ordered Cd<sub>0.2</sub>Zn<sub>0.8</sub>Se<sub>0.8</sub>Te<sub>0.2</sub> (R3m), +1.6% biaxial strain in the (11-20) plane / GGA-PBEsol / strain energy per atom 3.898 meV atom⁻¹ / average in-plane stress (tensile positive) 1.595 GPa
CuCdAlS3 (Cm), +2% biaxial strain in the (001) plane, other dimensions held / optB88-vdW / strain energy per atom 7.681 meV atom⁻¹ / average in-plane stress (tensile positive) 2.752 GPa
TiSiC<sub>2</sub> (P-4m2), +0.8% uniaxial strain along [100] / SCAN+rVV10 / strain energy per atom 0.596 meV atom⁻¹ / stress along the uniaxial loading direction (positive for tension) 2.461 GPa
alpha-SnS (Pnma), -1.2% biaxial strain in the (010) plane / MACE-MPA-0 (machine-learned potential) / strain energy per atom 0.718 meV atom⁻¹ / average in-plane stress (tensile positive) -0.387 GPa
CaV2O6 (C2/m), +1% uniaxial strain along [001] / GGA-PBEsol / strain energy per atom 0.296 meV atom⁻¹ / stress along the uniaxial loading direction (positive for tension) 0.575 GPa
HfCuSi2 (P4/nmm), +2.4% biaxial strain in the (001) plane, other dimensions held / PET-OMat-S (machine-learned potential) / strain energy per atom 17.03 meV atom⁻¹ / average in-plane stress (tensile positive) 7.045 GPa
dilithium oxide (P4<sub>2</sub>/mnm), +1% biaxial strain in the (001) plane / DFT-LDA / strain energy per atom 0.783 meV atom⁻¹ / average in-plane stress (tensile positive) 1.366 GPa
TaAgCl<sub>6</sub> (R-3), +0.75% biaxial strain in the (0001) plane / BEEF-vdW / strain energy per atom 0.011 meV atom⁻¹ / average in-plane stress (tensile positive) 0.207 GPa
InSbSeTe<sub>2</sub> (C2/m), +3% uniaxial strain along [010], other dimensions held / r²SCAN+D3(BJ) / strain energy per atom 5.748 meV atom⁻¹ / stress along the uniaxial loading direction (positive for tension) 1.945 GPa
RbAlPH (P63mc), +3% biaxial strain in the (0001) plane / SCAN / strain energy per atom 12.92 meV atom⁻¹ / average in-plane stress (tensile positive) 3.041 GPa
MoMg<sub>3</sub>P<sub>4</sub> (Pmn2<sub>1</sub>), +1% uniaxial strain along [100] / GGA-PBEsol / strain energy per atom 0.235 meV atom⁻¹ / stress along the uniaxial loading direction (positive for tension) 0.326 GPa
Sn<sub>3</sub>TiS<sub>3</sub>Se<sub>5</sub> (P3m1), -0.8% uniaxial strain along [1-100] / rVV10 / strain energy per atom 0.420 meV atom⁻¹ / stress along the uniaxial loading direction (positive for tension) -0.803 GPa
Li3Tl (Fm-3m), +0.5% biaxial strain in the (111) plane / PET-OMAD-S (machine-learned potential) / strain energy per atom 0.159 meV atom⁻¹ / average in-plane stress (tensile positive) 0.296 GPa
ordered Ba<sub>0.5</sub>Sr<sub>0.5</sub>O<sub>2</sub> (Cmmm), -0.5% biaxial strain in the (100) plane / PBEsol+D3 / strain energy per atom 0.444 meV atom⁻¹ / average in-plane stress (tensile positive) -0.982 GPa
Sn<sub>2</sub>ZrS<sub>4</sub>Se<sub>2</sub> (P3m1), -1.5% uniaxial strain along [11-20] / MACE-MPA-0+D3(BJ) (machine-learned potential) / strain energy per atom 1.901 meV atom⁻¹ / stress along the uniaxial loading direction (positive for tension) -1.795 GPa
CuAsS (P-3m1), -0.8% biaxial strain in the (10-10) plane / MACE-MPA-0 (machine-learned potential) / strain energy per atom 0.871 meV atom⁻¹ / average in-plane stress (tensile positive) -0.880 GPa